Calculated properties

DFT-r2SCAN run on ordered Sn0.5Ge0.5Se, neutral vacant Ge site (Va_Ge) (site 1 of 2) in a sheet, 32 atoms/cell (remark: doubtful: the moment doesn't fit the electron count, so bands are partly filled on this k-mesh) finished: net spin moment of the cell = 0.509 μB, largest spin moment on one atom = 0.065 μB